DFT results

r²SCAN run on Ba2PdAg3Sn4 in #115 finished: electrons per atom (filled shells, Ba 5p) = 6.0, band centre from the Fermi level (filled shells, Ba 5p) = -13.67 eV, electrons per atom (filled shells, Pd 4d) = 9.4, band centre from the Fermi level (filled shells, Pd 4d) = -2.90 eV, electrons per atom (filled shells, Ag 4d) = 9.8, band centre from the Fermi level (filled shells, Ag 4d) = -5.14 eV
r²SCAN+U run on NaNpF4 in #141 finished: largest spin moment within a sphere = 3.52 μB